Q: What does DFT (PBEsol) give for the band of the bend of OH bonded to two Hf (the 3rd highest in wavenumber of 3 such; one mode per cell) at the reacting site before the step O-H* + SiMe3(NMe2) → O-SiMe3* + HNMe2 on amorphous HfO2 with a surface OH density of 6.7 nm⁻² (cell area 1.2 nm²) (remark: such values missed their lab check in r2SCAN+rVV10; one small patch, and a learned potential made the glass)?
A: The harmonic frequency is 743 cm⁻¹.

Task: estimate the rev-vdW-DF2 result for cyclo-CCCHCHCH adsorbed on the Si/Ti-terminated Ti5Si3(0001) surface (remark: the program warned about an electronic state).
Answer: net Bader charge of the adsorbate -1.78 e, adsorbate-induced work function change, one adsorbate per 1.44 nm² -0.30 eV and top harmonic vibrational frequency of the adsorbed species 3134 cm⁻¹

Q: What does RPBE//rev-vdW-DF2 give for BH3(a) → BH2(a) + H(a) on the Ir(111) surface with a preadsorbed chlorine density of 7.8 atoms/nm² (surface cell area 1.03 nm²) (remark: the search may have missed a lower arrangement of the layer; any barrier to entering the layer is left out; the saddle is mainly another motion than the bond's breaking; further bonds break past the saddle; the top lies below the separated reactants or products)?
A: The ETS − E(gas-phase reactant) is -0.93 eV.

Task: estimate the DFT (r2SCAN) result for C migration by the vacancy mechanism in theta-Al2O3 [C2/m] (path: the lowest for long-range travel along one line, on O's site, paired with a vacancy of O, charge -2) (remark: a rival form or path lies close; not checked against measurements).
Answer: minimum eigenvalue of ΔPij = Pij(saddle) − ⟨Pij(ground state)⟩, averaged over orientations, P being the elastic dipole tensor (positive for expansion) -15.2 eV, intermediate principal value of the saddle-point elastic dipole tensor relative to the orientation-averaged ground state (positive = expansive) -3.2 eV and max. principal value of the migration dipole tensor, transition state minus orientational average of the ground state (> 0 for expansion) 13.6 eV